SiC* → C* + Si* on Al/Ni-terminated NiAl(110) by rev-vdW-DF2 → C-Si bond length in the transition state (breaking bond) 2.83 Å, imaginary frequency of the transition state (magnitude, rigid slab) 26 cm^-1, net Bader charge of the adsorbate at the transition state -2.20 e, zero-point energy contribution to the forward activation barrier -0.01 eV
ZB GaAs, Cr-for-Ga substitution, charge -1, 4 unpaired electrons, no free-carrier scattering, 1e20 defects/cm³ by r2SCAN + T-matrix and Boltzmann transport (remark: this method missed its lab check on dopants that give free carriers; the defect's scattering is probably a little low; leaves out scattering by the defect's spin or reorientation; rough, as its electronic state depends on the k-points; sensitive to a small gap between the defect's levels) → relative decrease in lattice thermal conductivity κ_L at 300 K 62 %, additional thermal resistivity at 300 K 39 m K/kW
amorphous indium-zinc oxide (1:1 In:Zn), O atom (neighbours Zn at 2.02 Å (which has 4 O), In at 2.11 Å (6 O), In at 2.14 Å (6 O), In at 2.19 Å (6 O)), defect-free, quenched sample 3, 1 eV broadening, energy scale calibrated to ZnO's measured peak by r2SCAN with a full core hole (remark: not checked against measurements; a learned potential made the glass) → maximum cross section σ_max of the sole O K-edge absorption peak 0.97 Mb
amorphous In-Ga oxide (In:Ga = 1:1), O atom (neighbours Ga at 1.83 Å (which has 4 O), In at 2.05 Å (5 O), In at 2.19 Å (6 O); 2.9 Å from the defect) at an O vacancy (charge 0; the missing O was bonded to 3 In; nearest metals In at 1.7 Å, In at 1.9 Å, In at 2.6 Å, Ga at 3.4 Å and Ga at 3.5 Å), 1 eV broadening, energy scale calibrated to ZnO's measured peak by r2SCAN with half a core hole (remark: not checked against measurements; a learned potential made the glass) → O K-edge XANES peak height (absolute cross section, peak 1 of 4) 1.03 Mb, absolute height of the 2nd of 4 peaks in the oxygen K-edge absorption spectrum 0.89 Mb, absolute height of the 3rd of 4 oxygen K-edge absorption peaks 0.70 Mb, peak absorption cross section σ_peak at the oxygen K edge (4th peak out of 4) 0.51 Mb
monoclinic HfO2 (space group P21/c), As-for-Hf substitution, net spin 1 μB at charge 0 and 0 μB at charge -1 by r2SCAN (remark: one charge is never the lowest (negative U); this method missed its lab check) → (0/-) acceptor level above the valence band 1.23 eV, (0/-) acceptor level below the conduction band 3.35 eV
gas-phase dissociation GaMe2(NiPr2)⁺ → GaMe(NiPr2)⁺ + CH3 by ωB97M-V//ωB97X-D3(BJ) (remark: not checked against measurements) → reaction energy for dissociation at 0 K 1.71 eV
the aqueous equilibrium [Ni(H2O)6]²⁺ + C10H12N2O8⁴⁻ ⇌ [Ni(C10H12N2O8)(H2O)]²⁻ + 5 H2O, ligand, in any protonation state: ethylenediaminetetraacetate by ωB97M-V/SMD//B3LYP-D4 with 12 explicit outer waters (remark: this method missed its lab check; the method's mean absolute error on like measurements is 1.8 log units; a species may have a lower form) → log10 of the association constant at 25 °C 32.8, standard Gibbs energy of reaction (Δ_rG°) at 25 °C -187.4 kJ/mol
the reaction WOF4* + H* → WOF3* + HF* on W(110) by rev-vdW-DF2 (remark: this method puts whole depositions too far uphill) → reaction energy with each species adsorbed separately 0.85 eV
pristine (100) surface of TiN, reaction [CH3O]* + Ru(PhEt)(Et-chd) → [CH3O]Ru(PhEt)* + Et-chd (Ru(PhEt)(Et-chd) = (1-ethyl-1,4-cyclohexadiene)(ethylbenzene)ruthenium) at a full inhibitor layer of trimethoxy(propyl)silane (bound by Si(nPr)(OMe)3 → SiC5H13O2* + CH3O*; 1.7 per nm²), less one molecule per cell,, 1.78 nm² cell by rev-vdW-DF2//r2SCAN+rVV10 (remark: not checked against measurements; a spectator ligand has slipped on or left its metal) → E(adsorbed products) − E(separated reactants) 1.49 eV
wurtzite GaN (space group P63mc), pair made of a Ge-for-Ga substitution and an O-for-N substitution, charge 0, atom: O with 3 Ga at 1.88 to 1.89 Å, part of the defect by PBEsol ΔSCF on r2SCAN geometries (remark: such values missed their lab check) → O 1s XPS chemical shift vs. O on the N site (q = +1) -1.82 eV
isolated Ar⁰–Y⁰ atom pair, lowest electronic state found, positive if the Y end is positive by scalar-relativistic r2SCAN → dipole moment μ at an interatomic distance of 0.25 Å 1.91 D, dipole moment μ at an interatomic distance of 0.3 Å 1.04 D, dipole moment μ at an interatomic distance of 0.35 Å 0.63 D, dipole moment μ at an interatomic distance of 0.4 Å -0.37 D, dipole moment μ at an interatomic distance of 0.45 Å -0.97 D, dipole moment μ at an interatomic distance of 0.5 Å -0.93 D
am-In2O3, In atom (bonded to 5 O and 1 H; to 6 O without the defect; 1.97 Å from the defect) at an O vacancy holding two H (charge 0; as two H on metals; the missing O was bonded to 4 In; nearest metals In at 2.0 Å, In at 2.2 Å, In at 2.3 Å, In at 2.6 Å and In at 3.7 Å) by r2SCAN (remark: such values missed their lab check, which had only other elements; a learned potential made the glass; the sign means little, as η is near 1) → ¹¹⁵In quadrupolar coupling constant C_Q -244 MHz, EFG asymmetry parameter η 0.91